H2O* → OH* + H* on Ru(0001) precovered with 2.0 CH2CHCHCH2/nm², surface cell area 1.02 nm² by rev-vdW-DF2 (remark: this method missed its lab check on clean surfaces' barriers) -> barrier height from the adsorbed reactant to the transition state 0.61 eV, reverse activation energy relative to the separately adsorbed products 1.15 eV, transition-state destabilisation relative to the clean surface, both energies referenced to the gas (positive = less stable) -0.04 eV
SiF3* → SiF2* + F* on Rh(100) by RPBE//rev-vdW-DF2 -> barrier height from the adsorbed reactant to the transition state 1.29 eV
the reaction CH3CH2I* → C2H5* + I* on Ir(111) precovered with 2.9 CH2CHCH2 per nm², 1.03 nm² cell by r2SCAN+rVV10//rev-vdW-DF2 (remark: the same calculation in rev-vdW-DF2 missed its lab check on clean surfaces' barriers; the program warned about an electronic state; the layer rearranges into a higher form than its reference, and a lower one may exist) -> barrier height from the adsorbed reactant to the transition state 0.45 eV, reverse activation energy relative to the separately adsorbed products 1.90 eV, transition-state destabilisation relative to the clean surface, both energies referenced to the gas (positive = less stable) 0.65 eV